At the r²SCAN+rVV10 level, In_6 supported on hydroxylated α-Al2O3 (0001) with 15.3 bridging OH/nm² (lowest-energy 3D or upright configuration) shows a shortest In-In distance in the cluster of 2.79 Å, a d_min(O_surf) of 2.44 Å, a sum of the Bader charges of the cluster atoms of 0.15 e, a cluster net spin magnetic moment from Hirshfeld analysis of 0.0 Bohr magnetons and an E_adh, frozen free-cluster reference (positive = bound) of 1.58 eV.